Crystal; Space group; Case; Functional; Density of states N(E) averaged over approximately EF ± 0.2 eV [states/eV per atom]
Nb5W2; I4/mmm; (100) surface, 6.4 Å film; r2SCAN; 1.094